Li₈Se₃S (Pm3̄m, cubic) was studied in MACE-MPA-0 (machine-learned potential), where its B0 equals 34 GPa. Within GGA-PBE, corundum-type In₂O₃ (R3̄c, rhombohedral) is found to have a heat of formation of -1.55 eV atom⁻¹. Measurements on In2O3 (R-3c) find a formation enthalpy of -925.92 kJ/mol (α, 298 K). Cd4Zn4Se3Te5 (Pm) was studied in r²SCAN, where its electron effective mass m* equals 0.10 mₑ. Within GGA-PBEsol, InBi (100) (P4/nmm, tetragonal) (9.8 Å film) is found to have a work function Φ of 4.02 eV.